Simulation summary

formula; symmetry; functional; optical dielectric constant (real part, 633 nm); dielectric loss factor ε″ at 633 nm wavelength
ScIrPdIn; F-43m, #216; r2SCAN meta-GGA; -1.3; 11
Y8ZnTe4S3; R-3m, #166; r²SCAN+rVV10; 0.19; 7.3
Sr2ZrPt7Ge3; I-4m2, #119; r2SCAN meta-GGA; 0.34; 25
CaMg15In4; P4/mmm, #123; r2SCAN meta-GGA; -28; 17
CuSbTe; Pnma, #62; r²SCAN+rVV10; 11; 14
Sc2CuSe; Cmcm; r2SCAN meta-GGA; -1.7; 7.7
WRhPd; Cmcm, #63; r2SCAN meta-GGA; 6.7; 33
ScNiGa; C2/m, #12; r2SCAN meta-GGA; -2.8; 19
Sr4Pd3Sn; Pmm2, #25; r2SCAN meta-GGA; 1.2; 11
Y3Pd12Ga; P4/mmm; r2SCAN meta-GGA; 12; 21
La2Rh4SnGe3; P-4m2, #115; r2SCAN meta-GGA; -0.98; 15
Zr6MoRh; I4/mmm, #139; r2SCAN meta-GGA; 2.0; 26
Ba2Ag15Ga2; R-3m, #166; r2SCAN meta-GGA; -14; 11
Ca6SbO8; Fm-3m, #225; r2SCAN meta-GGA; 4.0; 0.28
Y3Zr7Ir4; C2/m; r2SCAN meta-GGA; 1.5; 19
Mg6PtAu5; Immm, #71; r2SCAN meta-GGA; -29; 14